{"compound": "interstitial-type O defect near the interface of a monoclinic HfO2(001) layer on non-crystalline SiO2", "system": "a-SiO2, 5.2 Å from interface 2, bonding 1 O + 2 Si (charge +1) / 2 Si (charge -2)", "method": "HSE", "remark": "one site in one model; a metastable level; the defect moves or rebonds away from this site; not converged with the cell's size; this method missed its lab check", "defect level (-1/-2) measured from the valence band edge of monoclinic HfO2 [eV]": 1.88, "(-1/-2) CTL below the CBM of m-HfO2 [eV]": 3.81, "E_t − E_v (-1/-2), a-SiO2 [eV]": 2.48, "(-1/-2) charge transition level below the CBM of amorphous SiO2 [eV]": 4.99}